- CoCp(CO)2 adsorbed on bare α-Al2O3(0001), coverage 0.73 × 10¹⁴ cm⁻², molecular state: HSE06-D3//r2SCAN+rVV10 (remark: not checked against measurements) adsorption energy (negative if bound) -1.68 eV
- polar orthorhombic (Pca21) HfO2 with uncompensated vacancies on 3.12% of the O sites, (111) film at +2% biaxial strain, Hf32O62 cell, single domain, axis 1 the long one and 3 along the polarization as counted from fluorite: DFT-LDA (remark: not checked against measurements) piezoelectric constant d33,f of a clamped film (along its normal) -0.54 pm/V